DFT results

1. bare W(110) versus amorphous Si3N4 with 4.3 NH2 and 4.3 NH per nm², initial uptake of tris(dimethylamino)silane after the inhibitor aniline (100 Pa; a layer with a one-molecule gap in each cell wherever it stays), precursor at 10 Pa: transition-state theory on optB88-vdW//r2SCAN+rVV10 (no better than guessing on published processes) (remark: r2SCAN+rVV10 missed its lab check on sticking probabilities; first steps on ideal surfaces, not a film's selectivity; one patch of a glass that a learned potential made; the reference surface relaxed to a lower form; the slab has a lower form; this approach missed its lab check on selectivity; uptake on W(110) is rough) log10 of the uptake rate ratio of W(110) to Si₃N₄ at 150 °C 10.6, log10 of the uptake rate ratio of W(110) to Si₃N₄ at 250 °C 9.9, log10 of the uptake rate ratio of W(110) to Si₃N₄ at 350 °C 9.3